| formula | space group | system | method | remark | formation energy from the elements [eV/atom] | expt. |
|---|---|---|---|---|---|---|
| GeSc2Se4 | I-4m2 | - | PBEsol | - | -1.23 | - |
| orthorhombic LaHfCoAu | Amm2 | - | PET-OMat-S (machine-learned potential) | - | -0.31 | - |
| trigonal Cu₃In₂AlO₆ | P-3m1 | - | PBEsol | - | -1.42 | - |
| rock-salt PbSe | Fm-3m | - | LDA | - | -0.52 | formation enthalpy = -102.9 kJ/mol (298 K) |
| tetragonal PbCdGeTe₄ | I-4 | - | PBEsol | - | -0.09 | - |
| monoclinic HfCrAs₄ | Cm | - | revPBE | doubtful: it includes the strain energy of another functional's geometry | -0.30 | - |
| monoclinic RbCd₃CoF₉ | Cc | - | PBE+U | - | -2.44 | - |
| monoclinic InGaAlAs₃ | Cm | - | PBEsol | - | -0.31 | - |
| Hf2GeSiO8 | I-4 | - | PBEsol | doubtful: it includes the strain energy of another functional's geometry | -2.95 | - |
| Heusler ZrCu2Al | Fm-3m | - | PBE | - | -0.37 | - |
| monoclinic In₈Te₃Se₃S₂ | Pm | - | PBE+D3 | doubtful: it includes the strain energy of another functional's geometry | -0.47 | - |
| hexagonal Ba₂Hf₂P₃F₃ | P-6m2 | - | PET-MAD-S 1.6 (machine-learned potential) | - | -2.16 | - |
| orthorhombic VCrN₂ | Pmm2 | - | PBEsol | - | -1.10 | - |
| hexagonal WCoGe | P-62m | - | PBEsol | - | -0.01 | - |
| InGaAl2S6 | R3 | - | PBE+D3(BJ) | doubtful: it includes the strain energy of another functional's geometry | -0.94 | - |
| GaAl2NSb2 | Imm2 | - | LDA | doubtful: it includes the strain energy of another functional's geometry | -0.31 | - |
| trigonal Cd₆Se₅Te | P3m1 | - | revPBE | doubtful: it includes the strain energy of another functional's geometry | -0.59 | - |
| tetragonal Hf₂SnSiO₈ | I-4m2 | - | PBE | doubtful: it includes the strain energy of another functional's geometry | -2.74 | - |
| monoclinic HfTi₆N₇ | C2/m | - | PBE | - | -1.73 | - |
| SnGe3O8 | R-3 | - | PBEsol | - | -1.63 | - |
| trigonal ZrCrN₂ | P-3m1 | - | r2SCAN | not the ground state | -1.09 | - |
| hexagonal Hf₃Ti₂Ge₃ | P6₃/mcm | - | PBEsol | - | -0.83 | - |
| trigonal Fe₂Co₅Pd₃ | P3m1 | - | SevenNet-0 (machine-learned potential) | - | 0.13 | - |
| monoclinic Ag₇CuNi₄Sn₄ | Pm | - | PBE | - | 0.02 | - |
| SrO2 | Cmcm | - | revPBE | - | -1.98 | SrO2 (I4/mmm): formation enthalpy = -153.6 kcal/mol (298 K) |
| tetragonal SrMnOsO₄ | I4mm | - | PBEsol | - | -1.42 | - |
| rhombohedral Ag₂Cl₃ | R-3c | - | PBE+SOC | doubtful: it includes the strain energy of another functional's geometry | -0.49 | - |
| rhombohedral TiMoCSi | R3m | - | r2SCAN | - | -0.44 | - |
| trigonal W₄S₃Se₅ | P3m1 | P3m1 atomic arrangement with 10% mixed pairs | LDA | doubtful: it includes the strain energy of another functional's geometry | -0.76 | - |
| monoclinic Cu₂Cr₃O₇ | P2₁/m | - | PBE+U | - | -1.65 | - |
| trigonal ruthenium disulfide | P-3m1 | - | LDA | - | -0.40 | RuS2 (Pa-3): formation enthalpy = -0.679 eV/atom (298 K) |
| monoclinic Ba₅V₃Cr₂O₁₅ | Cm | - | PBE+U | - | -2.82 | - |